Simulation summary

HSE06 gives FO2V (Pmmn) a calculated direct band gap of 3.26 eV.

HSE06 gives GaMnO3 (Pmma) a calculated direct band gap of 3.88 eV, a calculated density of 5.15 g/cc and a formation energy ΔEcp relative to the most competing phases of -6 meV per atom.

HSE06 predicts that HHgNbS2 (P-6m2) has a calculated direct band gap of 0.53 eV.

HSE06 predicts that AgCu2PSe4 (I-42m) has a calculated direct band gap of 1.26 eV.

PBE0 gives CsO4Re (F-43m) a calculated direct band gap of 7.11 eV, a calculated density of 4.11 g/cc and a formation energy ΔEcp relative to the most competing phases of 89 meV per atom. Measurements on CsO4Re (orthorhombic H0_4, Pnma) find a density of 4.99 g/cm³.

HSE06 gives P2SSi (Pmmn) a calculated direct band gap of 1.85 eV.

HSE06 predicts that CaCu2PbSnTe4 (F222) has a calculated direct band gap of 0.43 eV.

r2SCAN gives BiCsO6Y2 (R-3) a calculated direct band gap of 2.85 eV.

HSE06 predicts that AsBaGeSbSn (R3m) has a calculated direct band gap of 0.44 eV, a calculated density of 5.86 g/cc and a formation energy ΔEcp relative to the most competing phases of 100 meV per atom.

r2SCAN+rVV10 predicts that Ca9N18Sn4Zr5 (C2/m) has a calculated direct band gap of 1.55 eV.

HSE06 predicts that Ca7Si3O (Cmcm) has a calculated direct band gap of 0.22 eV.

HSE06 predicts that Al4Ga2O9 (P-3c1) has a calculated direct band gap of 6.67 eV and a calculated band gap including spin-orbit coupling of 6.62 eV.